{"formula": "ZrHfS3Se", "sg": "P3m1", "case": "Cl substituting for Se, 1 in 4", "xc": "rev-vdW-DF2", "remark": "doubtful: it includes the strain energy of another functional's geometry", "energy of substitution [eV]": -0.89}